Calculated properties

Q: What does scalar-relativistic r²SCAN give for a pair of neutral Be and Ca atoms in vacuum (in the lowest electronic state located)?
A: The energy of the second-lowest electron configuration found relative to the lowest at r = 0.125 Å is 0.32 eV, the energy of the second-lowest electron configuration found relative to the lowest at r = 0.15 Å is 0.63 eV, the energy of the second-lowest electron configuration found relative to the lowest at r = 0.25 Å is 0.59 eV, the energy of the second-lowest electron configuration found relative to the lowest at r = 0.3 Å is 0.09 eV, the energy of the second-lowest electron configuration found relative to the lowest at r = 0.35 Å is 0.11 eV and the energy of the second-lowest electron configuration found relative to the lowest at r = 0.4 Å is 0.01 eV.

Task: estimate the DFT (r2SCAN) result for N at a vacancy trap on the Al sublattice of Pt-Al compound PtAl2 (Fm-3m, #225) (N–Al coordination number 4, V_Al rearranged to V_Pt + Pt_Al, vacancy E_f included, reference states: N2(g) and elemental Al) (remark: not checked against measurements).
Answer: dissolution energy neglecting zero-point vibrations 2.70 eV and E_sol (with ZPE) 2.71 eV